compound, system, functional, remark, isotropic part of the ¹¹⁵In hyperfine interaction [MHz], ¹¹⁵In dipolar hyperfine coupling T (A∥ = A_iso + 2T) [MHz]
bixbyite In₂O₃, "substitutional nitrogen on the oxygen site next to interstitial hydrogen (N(O)–Hᵢ), charge +1, spin 1/2, about C1 symmetry, nucleus: In with 5 O at 2.15 to 2.23 Å and 1 N at 2.19 Å, 2.19 Å from the atom with the most spin", PBEsol on HSE06 geometries, this charge is never the stable one; the isotropic part lacks core polarization, -163, 0.34